Simulation summary

When the band of the O-H stretch of OH bonded to Si (one mode per cell) at the reacting site before the step Si-O-H* + HfCl4 → Si-O-HfCl3* + HCl (earlier: SiCl4 binds at O-H and loses Cl as HCl, then H2O replaces the grafted group's Cl with OH, releasing HCl (three times)) on α-cristobalite SiO2(101) with 4.9 single silanols per nm² (1.6 nm² cell) is calculated with rev-vdW-DF2 (remark: such values missed their lab check in r2SCAN+rVV10), the wave number (harmonic) is 3737 cm-1.